Simulation summary

Formula; Symmetry; System; Method; Remark; Result; expt.
VIrCoAl; F4̄3m; neutral vacant Al site, 32-atom cell; r²SCAN; -; "mean outward shift of the defect site's first shell of neighbours -0.063 Å; largest shift of a host atom 0.104 Å"; -
ZrSn₂S₄Se₂; C2/m; isolated sheet, 1 layer; HISS; -; mean electron mass 0.63 electron masses; -
Sr4SeTe3; Cmmm; -; HSEsol; doubtful; mean electron mass 0.35 electron masses; -
MnPd₃Ga₂; P4/mmm; -; PBEsol+DMFT; -; "largest lasting moment of a d shell in the paramagnet 3.943 μB; largest instantaneous moment of a d shell 4.018 μB"; -
Ge₃Bi₂Te₆; Cm; Sb substituting for Te (site 4 of 6), 1 in 18; rVV10; -; substitution energy 0.41 eV; -
HfWSi; Pnma; In substituting for Si, 1 in 8; DFT-LDA; doubtful: it includes the strain energy of another functional's geometry; substitution energy 2.75 eV; -
weberite-type La₃NbO₇; Pnma; Sr substituting for La (6-fold site), 1 in 12; HSE; -; "calculated widest gap near the Fermi level 2.604 eV; calculated gap between filled and empty levels 1.852 eV; largest spin moment on one atom 0.477 μB"; undoped La3NbO7 (phase not stated): band gap = 3.9 eV (powder)
AgHg2GaSe3S; Cm; -; r²SCAN; -; bulk modulus 53 GPa; -
Ni₃AgSn₃(010) slab; Cm; 10.2 Å film; WC; -; density of states within about 0.2 eV of the Fermi level 0.684 states/eV per atom; -
Ga₂Al₂N₃As; Cm; neutral antisite As on the Ga sublattice (site 3 of 4), 32-atom cell; r²SCAN; doubtful: the result may have an error that comes from the set-up or the analysis; mean outward shift of the defect site's first shell of neighbours 0.197 Å; -
PdNi₆; R3̄m; -; r²SCAN; -; "density of states within about 0.2 eV of the Fermi level 1.246 states/eV per atom; spin polarisation near the Fermi level -75.46 %; shear modulus (Hill average) 94.80 GPa; Young's modulus (Hill average) 247.0 GPa; elastic constant C11 358.1 GPa; elastic constant C12 147.9 GPa"; -
TiVWMn; F-43m; Li substituting for Mn, 1 in 8; AM05; -; density of states within about 0.4 eV of the Fermi level 1.170 states/eV per atom; -
V₄Pd₃; P6/mmm; -; HISS+SOC; -; density of states within about 0.4 eV of the Fermi level 0.612 states/eV per atom; -
FeAlGe; P4/nmm; (001) surface, 21.9 Å film; HISS; -; work function 3.90 eV; -
1T-TiS₂; -; Hf substituting for Ti, 1 in 9; r2SCAN+D3(BJ); -; "lattice constant a 3.432 Å; lattice constant c 5.719 Å; mean distance from the doped site to its 6 nearest neighbours 2.504 Å; change in volume per atom 2.046 %"; -
Pd3Au4; Immm; neutral Pd vacancy (next to 9 Au and 3 Pd), 35-atom cell, Au-rich; TM; doubtful: it includes the strain energy of another functional's geometry; defect formation energy 1.21 eV; -